a-GaZnO (Ga:Zn = 5:1), H atom (neighbours Ga at 1.57 Å (which has 4 O); nearest O at 2.45 and 2.49 Å) at an O vacancy with one H 2.9 Å away (charge 0; as H on metal; the missing O was bonded to 3 Ga; the metals nearest to the vacant site are Ga at 1.7 Å, Ga at 1.8 Å, Ga at 2.2 Å, Ga at 3.4 Å and Ga at 3.4 Å); LAK on r2SCAN geometries (remark: not checked against measurements; a learned potential made the glass; this form is never the stable one in HSE06); isotropic ¹H hyperfine coupling: 12.1 MHz; principal ¹H hyperfine value (smallest in size): 11.0 MHz; principal ¹H hyperfine value (middle in size): 11.0 MHz; principal ¹H hyperfine value (largest in size): 14.3 MHz
amorphous indium gallium zinc oxide with an atomic ratio of In:Ga:Zn = 5:1:6, H atom (neighbours Zn at 1.58 Å (which has 3 O), In at 2.00 Å (4 O); nearest O at 2.45 and 2.76 Å) at an O vacancy holding one H (charge 0; as H on metal; the missing O was bonded to 2 In and 2 Zn; nearest metals In at 1.7 Å, In at 2.1 Å, Zn at 2.5 Å, Zn at 2.7 Å and Zn at 2.9 Å); LAK on r2SCAN geometries (remark: not checked against measurements; a learned potential made the glass; it may ionize in a larger cell; this form is never the stable one in HSE06); isotropic ¹H hyperfine coupling: 63 MHz; principal ¹H hyperfine value (smallest in size): 58.6 MHz; principal ¹H hyperfine value (middle in size): 59.2 MHz; principal ¹H hyperfine value (largest in size): 71.1 MHz
amorphous indium gallium zinc oxide with an atomic ratio of In:Ga:Zn = 1:1:2, H atom (neighbours Ga at 1.61 Å (which has 3 O), Ga at 1.79 Å (4 O); nearest O at 2.48 and 2.49 Å) at an O vacancy with one H 3.1 Å away (charge 0; as H on metal; the missing O was bonded to 2 Ga and 1 Zn; the metals nearest to the vacant site are In at 1.9 Å, Zn at 2.2 Å, Ga at 2.7 Å, In at 3.0 Å and Ga at 3.1 Å); LAK on r2SCAN geometries (remark: not checked against measurements; a learned potential made the glass; it may ionize in a larger cell; this form is never the stable one in HSE06); isotropic ¹H hyperfine coupling: 4.2 MHz; principal ¹H hyperfine value (smallest in size): 3.1 MHz; principal ¹H hyperfine value (middle in size): 3.3 MHz; principal ¹H hyperfine value (largest in size): 6.1 MHz
a-InGaO (In:Ga = 1:5), H atom (neighbours Ga at 1.61 Å (which has 3 O), In at 2.33 Å (4 O); nearest O at 2.37 and 2.56 Å) at an O vacancy with one H 2.8 Å away (charge 0; as H on metal; the missing O was bonded to 1 In and 2 Ga; the metals nearest to the vacant site are Ga at 2.1 Å, In at 2.2 Å, Ga at 2.6 Å, In at 2.8 Å and Ga at 3.2 Å); DFT (r2SCAN) (remark: not checked against measurements; a learned potential made the glass; this form is never the stable one in HSE06); isotropic ¹H hyperfine coupling: 28 MHz; principal ¹H hyperfine value (smallest in size): 25.2 MHz; principal ¹H hyperfine value (middle in size): 26.6 MHz; principal ¹H hyperfine value (largest in size): 32.3 MHz